Simulation summary

Q: What does LAK on r2SCAN+rVV10 geometries give for 2H-stacked MoS2 (P63/mmc) in which carbon substitutes for 2.08% of the sulfur atoms (impurity density 7.7×10²⁰ cm⁻³) (layered bulk, neutral dopants in a periodic supercell, undoped r2SCAN+rVV10 lattice parameters, without SOC) (remark: not checked against measurements)?
A: The energy of the conduction valley at K relative to the band edge (undoped host) is 0.040 eV and the change on doping in the energy of the conduction valley at K relative to the band edge is -0.084 eV.